Q: What does r2SCAN ΔSCF on r2SCAN+rVV10 geometries give for a surface C atom (bonded to 3 H, and to N of the adsorbate; 2.4 Å above the adsorbate-free surface's top heavy atom) beside reacted NF3 (split into CH3F2N (with CH3 from the slab, with no bond to the surface) and F (on Si)) on amorphous SiO$_{2}$ with 4.1 Si-CH$_{3}$ groups/nm² (coverage 0.69 per nm²) (remark: its lab check passed, but had no case like this; one small patch, and a learned potential made the glass; other products may be lower)?
A: The C 1s core-level binding energy (CLBE, from the surface's pre-adsorption vacuum level, aligned to one measured peak) is 291.93 eV.

Task: estimate the r2SCAN+rVV10 result for (benzene)(1,3-cyclohexadiene)ruthenium adsorbed on a full inhibitor layer of bis(dimethylamino)dimethylsilane (bound by SiMe2(NMe2)2 → SiC4H12N* + C2H6N*; 1.1 per nm²), less one molecule per cell, on clean (100) surface of TiN (1.78 nm² cell) (remark: not checked against measurements).
Answer: E$_{ads}$ of the molecule (negative = bound) -0.97 eV

Task: estimate the LDA on PBEsol geometries result for carbon atoms randomly occupying nitrogen lattice sites in HfN (space group Fm$\bar{3}$m) (2.9 per 100 lattice sites, or 6% of the N sites).
Answer: density of states at the Fermi level 0.32 states/(eV atom)

Task: estimate the r2SCAN+rVV10 result for a 5-layer stack of MoS2 in AbA CaC BcB CbC BcB stacking (sites lettered from the bottom, anions in capitals) (remark: not checked against measurements).
Answer: difference in mean electrostatic potential at the atomic sites (layer 2 minus layer 1, counted from the bottom) 62.9 mV, Δn$_{e}$ transferred upwards from layer 1 to layer 2 -1.80 ×10¹² cm⁻², difference in mean electrostatic potential at the atomic sites (layer 3 minus layer 2, counted from the bottom) 55.8 mV, Δn$_{e}$ transferred upwards from layer 2 to layer 3 -1.77 ×10¹² cm⁻², difference in mean electrostatic potential at the atomic sites (layer 4 minus layer 3, counted from the bottom) -0.5 mV and Δn$_{e}$ transferred upwards from layer 3 to layer 4 0.03 ×10¹² cm⁻²